Calculated properties

At the DFT-PBEsol level, Au$_{9}$In$_{3}$Bi$_{2}$Sb (R3) (remark: doubtful: the cell and its end members may not have kept one structure) shows a mixing enthalpy with respect to P3m1 Au$_{3}$InBi and P3m1 Au$_{3}$InSb of -1.915 meV/atom.